{"compound": "Nb3Si4C7", "space_group": "R3m", "method": "SevenNet-0 (machine-learned potential)", "bulk modulus [GPa]": 204}